With r2SCAN with HSE06 band edges, we obtain for substitutional Pd on the Nb site in ferroelectric lithium niobate (R3c) (remark: a charge may not be stable; a further charge may be stable; the carriers may be the host's own) a lowest stable charge state q of -5 e.
With HSE06 hybrid DFT, we obtain for substitutional Pt on the Sb site in rhombohedral antimony telluride (R-3m) (remark: a lower state may be missing; a charge may not be stable; a further charge may be stable; this method missed its lab check) a lowest stable charge state q of -1 e.
Calculations on Ga on Sb's site in stibnite Sb2S3 (Pnma) (on the 4c site with 5 S neighbours at a mean 2.70 Å) with DD-RSH-CAM (remark: a further charge may be stable; a charge may not be stable; a lower state may be missing) yield a lowest stable charge state q of -2 e.
With DD-RSH-CAM, we obtain for substitutional Br on the N site in c-boron nitride (remark: a charge may not be stable) a lowest stable charge state q of -2 e.